Calculated properties

Compound, Symmetry, Theory, Remark, Formation energy referenced to the C2/m phases of Sr5MgS6 and Sr5MgSe6 [meV/atom]
Sr5MgSeS5, "Cm, #8", HISS, doubtful: it includes the strain energy of another functional's geometry, 4.098